Formula, Space group, System, Functional, Remark, Conduction-band effective mass [m_0]
PbZrSe3, Pnma, -, GLLB-SC, -, 0.73
monoclinic SnPtS3Se, Pm, -, DFT (LDA), -, 0.50
trigonal ytterbium(II) chloride (YbCl2), P-3m1, -, rVV10, -, 0.36
C11H12FIN4O3, P1, at 0.5 GPa, DFT (LDA), -, 1.90
post-perovskite magnesium metagermanate, Cmcm, under biaxial strain of -1% in the (001) plane, optB88-vdW, -, 0.30
ZrO2, P42/nmc, +0.75% shear strain between [001] and [110], hybrid DFT (HSE06), -, 0.79
triclinic C10H12As2O8S2, P-1, -, rVV10, doubtful, 1.33
monoclinic C4H9Cl2F3O3PTeSb, P21/c, -, optB88-vdW, -, 1.34
monoclinic HfZrMo4O16, C2, pressure: 20 GPa, DFT (r2SCAN), doubtful, 2.23
tetragonal SrLa2Te2F4, I4/mmm, under uniaxial strain of -1% in the [001] direction, DFT-PBEsol, -, 0.44
tetragonal Rb2GeClBr5, I4mm, under biaxial strain of +1.6% in the (001) plane, DFT-PBEsol, -, 0.34
C5H4N2O3S2, P-1, -2.4% biaxial strain in the (001) plane, DFT (r2SCAN), -, 2.26